Computed values

With LDA, we obtain for V7Ru8Ga7 (Cmmm) a shear modulus of 102 GPa and a Young's modulus of elasticity of 264 GPa. Calculations on RbSr6N12 (I4/mmm) with r2SCAN+rVV10 yield a mean surface energy of the equilibrium morphology of 0.35 J m⁻², an area fraction of the dominant facet family in the Wulff shape of 53 %, a flatness of the Wulff construction of 2.26, a particle elongation (Gibbs–Wulff construction) of 1 and a formation energy at a particle size of 5 nm of -0.589 eV/atom.